DFT results

Q: What does r2SCAN give for rhombohedral (R3m) InGaZnO4 in which 4% of the Ga is replaced by W ([W] = 4.9×10²⁰ cm⁻³) (Ga and Zn in different layers, q = 0 dopant with periodic images, r2SCAN lattice of the undoped host, site point group 3m, no SOC) (remark: not checked against measurements; another form is close in energy, and other methods may prefer it)?
A: The centroid of the lowest majority-spin W d-derived conduction-band level above the VBM is 2.34 eV, the minimum energy of the lowest spin-majority W d level in the CB, measured from the valence band maximum is 2.33 eV, the E_top − E_VBM of the lowest majority-spin W d resonance in the conduction band is 2.34 eV, the lowest majority-spin W d-level occupancy in the CB is 100 % and the W weight of the lowest majority-spin W d level in the conduction band is 71 %.